Calculated properties

- Zn on Hf's site near the interface of amorphous HfO2 on amorphous InGaZn4O7, 1.0 Å into the amorphous HfO2 from interface 2, at a site bonded to 7 O: HSE06 (remark: one site in one model; involves a charge at which the stack's own anions bond to each other; not converged with the cell's size; this method missed its lab check; includes rebonding) mass-weighted distortion ΔQ (0/-2) 21.1 amu^½ Å
- zincblende gallium(III) arsenide [F-43m, no. 216], Au_i, net spin 1 μB at charge 0 and 0 μB at charge -1, in a metastable form at charge -1: r2SCAN (remark: one charge is never the lowest (negative U)) total mass-weighted distortion ΔQ (0/-1) 5.51 amu^½ Å, maximum ionic displacement between the 0 and -1 charge states 0.40 Å